Calculated properties

According to r2SCAN meta-GGA, KNaMgO2 (C2/c) has a volume of 15.1 Å³/atom. According to r2SCAN meta-GGA, FeIr4 (I4/m) has a volume of 13.9 Å³/atom.